compound; space group; case; method; remark; average electron effective mass [m0]; measured
MgInAsSe; R3m; -; DFT (r2SCAN); -; 0.08; -
SrCaMo2O8; I-4; -; vdW-DF-C09; -; 2.46; -
C6H6N2O4S; Cc; at 3 GPa; r²SCAN+D3(BJ); doubtful; 4.67; -
Sn2Cd2S3Se; Pmm2; -; TASK; doubtful; 0.51; -
CsAgS3; C2/c; (001) plane strained biaxially by +2%, remaining dimensions unchanged; DFT-PBEsol; -; 0.47; -
NaIrS2; P-3m1; -; DFT (LDA); -; 0.36; -
Sr2PdH4; I4/mmm; -; SCAN+rVV10; -; 0.43; -
Li2ZnBr2I2; P1; -; DFT (r2SCAN); -; 0.42; -
KAlTe2; Cccm; -; AM05; -; 0.62; -
CsCl-type magnesium oxide; -; at 8 GPa; TPSS; -; 0.29; -
YAlTa2O8; I-4; -; DFT-PBEsol; -; 1.32; -
scheelite strontium tungstate; -; -; DFT (r2SCAN); -; 3.01; -
ZrTi2Pt3Si3; P3m1; -2% equibiaxial strain in (0001); DFT (r2SCAN); -; 0.50; -
LiAg2Cl3; Cmcm; -; MN15-L; -; 0.36; -
Mo2S2SeTe; -; 2D sheet, under an in-plane biaxial strain of +1.6%; DFT-PBEsol; -; 0.51; -
C7H5NO5; P-1; +0.8% equibiaxial strain in (100); r²SCAN+D3(BJ); doubtful; 3.60; -
CaTiPb2O6; P4mm; -; DFT-PBEsol; -; 0.39; -
HfSi3O8; C2/m; -; DFT (r2SCAN); -; 0.97; -
monoclinic Ga2S3; Cc; +2.25% shear strain between [001] and [010]; GLLB-SC; -; 0.30; -
LiZrRhSn; F-43m; -; DFT-PBEsol; -; 2.83; -
6H-ZnS; P63mc; +1.5% uniaxial strain along [11-20]; DFT (r2SCAN); -; 0.19; unstrained ZnS (phase not stated): electron mass 0.28 m_e (at Γ)
AgSi2AsP2; Cc; -; DFT-PBEsol; -; 0.26; -
SrZnGe2O6; R-3; -; DFT-PBEsol; -; 0.36; -
Pb3Hg2S5; C2/m; -; mBJ; -; 0.24; -
tetragonal silver gallium sulfide; -; +1.6% equibiaxial strain in (100); GLLB-SC; -; 0.18; -
CdZn2HgSe4; I-4; -; GLLB-SC; -; 0.07; -
C28H30O2S2; P-1; at 4 GPa; GLLB-SC; -; 1.27; -
sinoite (disilicon dinitride oxide); -; applied [100]–[010] shear of +2.4%; DFT (r2SCAN); -; 0.46; -
Ag2MgC2O6; R-3; on the lattice of Na2MgC2O6; DFT-PBEsol; -; 0.58; -
AlGaSe3; Pmm2; -; DFT (r2SCAN); -; 0.22; -
HgPb4SSe4; I4/m; -; DFT (r2SCAN); doubtful: the gap is so narrow that the bands may be inverted; 0.18; -
rhombohedral UCdO4; -; -; hybrid DFT (HSE06); doubtful; 3.05; -